## Ba3Sr3SSe3Te2 [Cm]
AM05 results
remark: doubtful: it includes the strain energy of another functional's geometry
mixing enthalpy with respect to C2/m Ba6SSe3Te2 and C2/m Sr6SSe3Te2: 4.028 meV/atom